Simulation summary

Within r²SCAN, Ga2ScN3 (I4/mmm) is found to have a mass density of 6.17 g cm⁻³, an energy relative to competing phases of 359 meV per atom and an atomisation energy per atom of 4.82 eV per atom.
Within r2SCAN+rVV10, Nb3P4 (Cm) is found to have a mass density of 6.01 g cm⁻³, an energy relative to competing phases of 23 meV per atom, an atomisation energy per atom of 5.89 eV per atom and a Fermi-level density of states of 0.17 per eV per atom.
CaFeO3 (Pnma) was studied in r²SCAN, where its mass density equals 4.53 g cm⁻³, its energy relative to competing phases equals -27 meV per atom and its atomisation energy per atom equals 5.33 eV per atom.
Fe3MnZn4O8 (P1) was studied in r2SCAN+U, where its mass density equals 5.18 g cm⁻³ and its energy relative to competing phases equals 53 meV per atom.
In2GeSe5 (Pc) was studied in r2SCAN+rVV10, where its mass density equals 5.11 g cm⁻³, its energy relative to competing phases equals 10 meV per atom and its atomisation energy per atom equals 3.38 eV per atom.
Within r2SCAN+rVV10, In2FeSe3S (P21/c) is found to have a mass density of 5.44 g cm⁻³, an energy relative to competing phases of 14 meV per atom and an atomisation energy per atom of 3.68 eV per atom.
Within r2SCAN+rVV10, La4CuP4O (C2/m) is found to have a mass density of 5.44 g cm⁻³, an energy relative to competing phases of 85 meV per atom, an atomisation energy per atom of 5.63 eV per atom and a Fermi-level density of states of 0.03 per eV per atom.
Sc2Ni2O5 (P-3m1) was studied in r2SCAN+U, where its mass density equals 4.70 g cm⁻³ and its energy relative to competing phases equals 154 meV per atom.